| formula | space group | theory | result | measured |
|---|---|---|---|---|
| O12S3SnZn | R3c | r²SCAN | gap slope with pressure 218 meV/GPa; computed gap slope with log volume -7.97 eV; computed least direct gap slope with log volume -7.97 eV; hydrostatic bulk modulus 36.5 GPa | - |
| Mg2Na3S6Sb | C2/m | r²SCAN | gap slope with pressure 3.9 meV/GPa; computed gap slope with log volume -0.19 eV; computed least direct gap slope with log volume -0.97 eV; hydrostatic bulk modulus 49.2 GPa | - |
| BaF6Mo | R-3 | r2SCAN+U | gap slope with pressure 6.6 meV/GPa; computed gap slope with log volume -0.06 eV; computed least direct gap slope with log volume -0.15 eV; log moment slope with log volume 0.00; hydrostatic bulk modulus 9.6 GPa | - |
| Ti3O5(OH)2 | C2/m | r2SCAN+rVV10 | gap slope with pressure -13.4 meV/GPa; computed gap slope with log volume 0.77 eV; computed least direct gap slope with log volume 1.00 eV; hydrostatic bulk modulus 57.2 GPa | - |
| magnesium indium telluride | P-42m | r2SCAN+rVV10 | gap slope with pressure 50.1 meV/GPa; computed gap slope with log volume -1.49 eV; computed least direct gap slope with log volume -1.49 eV; hydrostatic bulk modulus 29.8 GPa | - |
| copper(I) oxide | I41/amd | r²SCAN | gap slope with pressure -30.1 meV/GPa; computed gap slope with log volume 1.80 eV; computed least direct gap slope with log volume 2.33 eV; hydrostatic bulk modulus 59.8 GPa | Cu2O (cuprite, Pn-3m): bulk modulus = 110 GPa (300 K, adiabatic) |
| BaAl2Te2Se2 | Cccm | r2SCAN+rVV10 | gap slope with pressure -11.2 meV/GPa; computed gap slope with log volume 0.30 eV; computed least direct gap slope with log volume -0.27 eV; hydrostatic bulk modulus 27.1 GPa | - |
| CsI4In | P21/c | r2SCAN+rVV10 | gap slope with pressure -111 meV/GPa; computed gap slope with log volume 1.15 eV; computed least direct gap slope with log volume 1.34 eV; hydrostatic bulk modulus 10.3 GPa | - |